{"compound": "CaRuO3", "space_group": "I4/mcm", "method": "DFT-LDA", "average DOS within approximately ±0.2 eV of the Fermi level [states/eV per atom]": 0.767, "spin polarisation near the Fermi level [%]": -19.16, "maximum local spin moment [Bohr magnetons]": 0.667}
{"compound": "HfSi2O6", "space_group": "C222", "method": "GGA-PBEsol", "density ρ [g/cm^3]": 3.599, "avg. NN distance rNN [Å]": 1.656, "lattice constant a [Å]": 5.186, "unit-cell edge length b [Å]": 9.834, "c [Å]": 5.983, "average distance from the Hf site to its 4 nearest neighbors [Å]": 1.932}
{"compound": "SnSi2O6", "space_group": "C222", "system": "at 2.5 GPa", "method": "HSE06@PBE", "calculated energy gap [eV]": 5.28}
{"compound": "RbCu3HfSe4", "space_group": "P-43m", "method": "HSE", "calculated direct band gap [eV]": 2.849}